Computed values

tetragonal ScHfSb (scandium hafnium antimonide) (space group P4/nmm, No. 129), W_{Sc}, sublattice concentration 1/8 by r2SCAN+SOC (remark: doubtful: it includes the strain energy of another functional's geometry) -> ΔE_sub 3.34 eV
orthorhombic Ca₂TiNi₃As₄ (calcium titanium nickel arsenide) (space group C222, No. 21), Sb_{As} (site 2 of 3), sublattice concentration 1/12 by PBEsol -> ΔE_sub 0.83 eV
trigonal Pt-Ni-Cu-Al compound Pt₂NiCuAl₆ (space group P3m1, No. 156), Ge_{Al} (next to 3 Cu and 3 Pt), sublattice concentration 1/24 by PET-OMat-S (machine-learned potential) -> ΔE_sub 1.35 eV
cubic Nb-Rh compound Nb₁₅Rh (space group Pm3̄m, No. 221), Ta_{Nb} (site 4 of 4), sublattice concentration 1/30 by HSE06 (remark: doubtful: it includes the strain energy of another functional's geometry) -> ΔE_sub -0.03 eV
tetragonal lanthanum copper oxytelluride (space group P4/nmm, No. 129), Cl_{Te}, sublattice concentration 1/8 by SevenNet-l3i5 (machine-learned potential) -> ΔE_sub -0.99 eV
Ga2Al4N3P3 (space group Cm), Cd substituting for Ga (4-fold site), 1 in 4 by r2SCAN (remark: doubtful) -> ΔE_sub 1.66 eV
orthorhombic In₄GaAlSb₆ (indium gallium aluminum antimonide) (space group Pmm2, No. 25), P_{Sb} (site 1 of 6), sublattice concentration 1/12 by HSE06 (remark: doubtful) -> ΔE_sub 0.17 eV
zinc orthosilicate phase II, Se_{Zn}, sublattice concentration 1/12 by HSE06 -> ΔE_sub 5.39 eV
monoclinic Zr-Au-Al compound Zr₂AuAl₂ (space group C2/m, No. 12), Ga_{Au}, sublattice concentration 1/6 by r2SCAN+D3(BJ)-ATM -> ΔE_sub 0.12 eV
orthorhombic Al₃Au₂Hf₂RhZr (space group Amm2, No. 38), Ti_{Zr}, sublattice concentration 1/4 by rMS-RPBEl (remark: doubtful: it includes the strain energy of another functional's geometry) -> ΔE_sub 0.60 eV
D022 titanium trialuminide (space group I4/mmm, No. 139), Hg_{Al} (site 1 of 2), sublattice concentration 1/27 by MACE-MPA-0 (machine-learned potential) -> ΔE_sub 1.35 eV
orthorhombic Ti-Cu-Al compound Ti₃Cu₄Al (space group Pmm2, No. 25), Zn_{Al}, sublattice concentration 1/4 by PET-OMat-S (machine-learned potential) -> ΔE_sub 0.67 eV
rhombohedral CsRb₂Au₃As₂ (cesium rubidium gold arsenide) (space group R3̄m, No. 166), Zn_{Au}, sublattice concentration 1/12 by PET-OMat-S (machine-learned potential) -> ΔE_sub 0.53 eV
cubic Nb-Ni compound NbNi₅ (space group F4̄3m, No. 216), W_{Nb}, sublattice concentration 1/4 by optB88-vdW (remark: doubtful: it includes the strain energy of another functional's geometry) -> ΔE_sub 1.16 eV
hexagonal Zr-Ir compound Zr₅Ir₃ (space group P6₃/mcm, No. 193), Ti_{Zr} (8-fold site), sublattice concentration 1/20 by PET-MAD-S 1.6 (machine-learned potential) -> ΔE_sub -0.17 eV
alpha-Ta2C (space group P-3m1), In substituting for Ta, 1 in 18 by r2SCAN+SOC (remark: doubtful: it includes the strain energy of another functional's geometry) -> ΔE_sub 3.46 eV
tetragonal scheelite bismuth vanadium tetraoxide, Mn_{V}, sublattice concentration 1/4 by PBEsol -> ΔE_sub 3.67 eV
B1 zirconium(IV) carbide, Co_{Zr}, sublattice concentration 1/16 by HSE06 (remark: doubtful: it includes the strain energy of another functional's geometry) -> ΔE_sub 6.16 eV
Sc4CuC2Sb (space group P-6m2), As substituting for Sb, 1 in 4 by r2SCAN+SOC (remark: doubtful: it includes the strain energy of another functional's geometry) -> ΔE_sub -0.29 eV
monoclinic Sr-Ca-Mg compound SrCa₈Mg₄ (space group C2/m, No. 12), Hf_{Ca} (14-fold site), sublattice concentration 1/16 by PBEsol -> ΔE_sub 2.07 eV
trigonal tantalum heminitride (space group P3̄1m, No. 162), Se_{N} (site 2 of 2), sublattice concentration 1/9 by PBEsol -> ΔE_sub 5.51 eV
gallium(III) antimonide, Rh_{Ga}, sublattice concentration 1/16 by r2SCAN -> ΔE_sub 1.31 eV
NbAs2 (space group C2/m), Bi substituting for As (8-fold site), 1 in 24 by HSE06 (remark: doubtful: it includes the strain energy of another functional's geometry) -> ΔE_sub 1.62 eV
alpha-CuI₂O₆, S_{O} (site 3 of 6), sublattice concentration 1/24 by SevenNet-l3i5 (machine-learned potential) -> ΔE_sub 1.76 eV